Computed values

Calculations on a sheet of PtSe2 with revPBE (remark: doubtful: the k-points may have missed a band edge, or a crossing of bands) yield an E_vac − E_CBM of 4.07 eV.
With DFT (PBEsol), we obtain for Si incorporated on the Ga sublattice (Si_Ga) (next to 2 As and 2 Sb) in orthorhombic Ga3AsSb2 (#44) (1 in 15) a lattice parameter along the a axis of 4.256 angstrom, a cell parameter along the b axis of 12.66 angstrom, a lattice constant c of 5.945 angstrom, an average distance from the dopant site to its 4 nearest neighbors of 2.534 angstrom and a per-atom volume change ΔV/V0 of 0.225 %.
With DFT (PBEsol), we obtain for tetragonal FeAu7 (#139) a lattice parameter along the a axis of 5.666 angstrom and a lattice constant c of 8.249 angstrom.
With HSE06@PBE, we obtain for WZ indium monophosphide(11-20) surface (8.4 Å film) an E_vac − E_CBM of 3.74 eV. When InP (F-43m) is measured, the electron affinity is 4.4 eV (300 K).